Simulation summary

Al2CS [I-42d], N substitutional on S (NS)
functional: r2SCAN, against HSE06's band edges
acceptor transition level relative to the valence band maximum: 0.51 eV
trap depth of the deepest defect level, relative to the nearest band edge: 0.51 eV
defect PL peak position: 1.68 eV
classical barrier for nonradiative carrier capture: 2.14 eV

tetragonal CdP2, Cu substitutional on Cd (CuCd)
functional: r2SCAN, against HSE06's band edges
acceptor transition level relative to the valence band maximum: 0.15 eV
trap depth of the deepest defect level, relative to the nearest band edge: 0.15 eV